Simulation summary

When HfO2 (phase not stated) is measured, the smallest direct gap is 5.9 eV. Within AM05, rutile HfO2 (P42/mnm) is found to have a theoretical smallest direct gap of 3.973 eV.